As measured, HgGa2Se4 (I-4) has a band gap of 1.95 eV (300 K, unpolarized, optical absorption). When defect chalcopyrite HgGa2Se4 (I-4) is calculated with evGW0, the theoretical bandgap is 2.2 eV. We ran HSE06 on Rb$_2$BeTiO$_4$ (Cc, No. 9) and found that its theoretical bandgap is 6.0 eV.